Simulation summary

Formula & System & Theory & Remark & Result \\
\hline
a-InGaZnO$_{4}$ (low density, 5.53 g/cc) & O atom (bonded to 2 In and 1 Zn; to 3 In and 1 Zn without the defect; 3.89 Å from the defect) at an O vacancy (charge +2; the missing O was bonded to 2 In, 1 Ga and 1 Zn; nearest metals Ga at 2.0 Å, Zn at 2.0 Å, In at 2.2 Å, In at 2.7 Å and In at 2.8 Å) & DFT (r2SCAN) & such values missed their lab check; a learned potential made the glass; the sign means little, as η is near 1 & quadrupole coupling C_Q of ¹⁷O -3.44 MHz; field-gradient asymmetry η 0.94 \\
NH3 adsorbed on Ru(0001) precovered with 2.9 tmm per nm² & 1.02 nm² cell, tmm: trimethylenemethane & rev-vdW-DF2 & - & shortest bond from adsorbate N to surface Ru 2.18 Å; N-H bond length within the adsorbate 1.02 Å \\